MgO, N–vacancy defect pair (N(O)–V(Mg)), charge -2, spin 1/2, about C4v symmetry, nucleus: Mg with 5 O at 2.07 to 2.11 Å and 1 N at 2.10 Å, 2.1 Å from the atom with the most spin by HSE06 => e²qQ/h for ²⁵Mg 1.03 MHz, asymmetry parameter η 0.00, atomic spin population (Voronoi partitioning) 0.057 electrons, Ns↑ − Ns↓ in the atom's PAW sphere 0.008 electrons, Np↑ − Np↓ in the atom's PAW sphere 0.013 electrons, integrated d spin density inside the atomic PAW sphere 0.007 electrons
rutile (TiO2), Mg at the Ti position (Mg(Ti)), charge -1, spin 1/2, about Cs symmetry, nucleus: Mg with 6 O at 2.03 to 2.08 Å, part of the defect, 2.08 Å from the atom with the most spin by PBEsol on HSE06 geometries (remark: this charge is never the stable one) => e²qQ/h for ²⁵Mg 2.14 MHz, atomic spin population (Voronoi partitioning) -0.002 electrons
alpha-quartz SiO2 (No. 154), B–Mg defect pair (B(Si)–Mg(Si)), charge 0, spin 1/2, about C1 symmetry, nucleus: Mg with 4 O at 1.82 to 2.25 Å, part of the defect, 2.12 Å from the atom with the most spin by HSE06 => e²qQ/h for ²⁵Mg -25.1 MHz, asymmetry parameter η 0.25, atomic spin population (Voronoi partitioning) -0.002 electrons, Ns↑ − Ns↓ in the atom's PAW sphere -0.001 electrons, Np↑ − Np↓ in the atom's PAW sphere -0.001 electrons
monoclinic HfO2 (No. 14), Mg–H defect pair (Mg(Hf)–H(i)), charge 0, spin 1/2, about C1 symmetry, nucleus: Mg with 6 O at 2.04 to 2.31 Å and 1 H at 2.09 Å, part of the defect, 2.56 Å from the atom with the most spin by HSE06 (remark: this charge is never the stable one) => e²qQ/h for ²⁵Mg -4.79 MHz, asymmetry parameter η 0.28, atomic spin population (Voronoi partitioning) 0.002 electrons, Ns↑ − Ns↓ in the atom's PAW sphere -0.001 electrons
beta-Si3N4 (P63/m), Mg on Si's site next to O on N's site, charge +1, spin 1, on the N site with 3 Si at a mean 1.74 Å, about C1 symmetry, nucleus: Mg with 3 N at 1.90 to 2.01 Å and 1 O at 1.94 Å, part of the defect, 1.97 Å from the atom with the most spin by DD-PBE0 on HSE06 geometries => e²qQ/h for ²⁵Mg -10.5 MHz, atomic spin population (Voronoi partitioning) -0.001 electrons
ZnO, Mg–vacancy defect pair (Mg(Zn)–V(Zn)), charge +1, spin 3/2, about Cs symmetry, nucleus: Mg with 4 O at 1.92 to 1.98 Å, part of the defect, 4.74 Å from the atom with the most spin by r2SCAN on HSE06 geometries => e²qQ/h for ²⁵Mg -4.15 MHz, atomic spin population (Voronoi partitioning) -0.002 electrons